Calculated properties

- AcRuGe in P4/nmm: r²SCAN density 9.22 g/cm³, energy above competing phases -17 meV/atom, cohesive energy 5.22 eV/atom, states at Fermi level 0.72 per eV per atom
- CaO in P63/mmc, (11-24) surface: r²SCAN surface energy 1.3 J/m2; vs measured: CaO (Fm-3m): mean surface energy 1.31 J/m² (296 K, total surface energy, heat of solution)